Crystal, Space group, Method, Largest spin moment on one atom [μB]
VSn2O4, P42/mbc, r²SCAN, 1.080